Within r2SCAN+rVV10, the reaction HfCp(NMe2)3 → C11H22HfN3* + H* (by C-H scission; HfCp(NMe2)3 = (cyclopentadienyl)tris(dimethylamido)hafnium) at a full inhibitor layer of 3-hexyne (bound by hexyne → C6H9* + ½ H2; 3.2 per nm²) on bare Ru(0001) (1.57 nm² cell) (remark: not checked against measurements; a product has no bond to the surface, and might desorb) is found to have a reaction energy from the separated reactants to the adsorbed products of 0.38 eV. the reaction COOH* → COH* + O* on Mo(110) was studied in RPBE//rev-vdW-DF2 (remark: not checked against measurements), where its energy change of the surface reaction, each species adsorbed on its own equals -1.48 eV.